Computed values

Pb2Bi2SnTe2Se2S2 in R-3m
functional: HSE06+D3
calculated minimum direct band gap: 0.35 eV
crystallographic density D$_{x}$: 7.74 g/cm3
energy relative to the most stable decomposition products: 25 meV per atom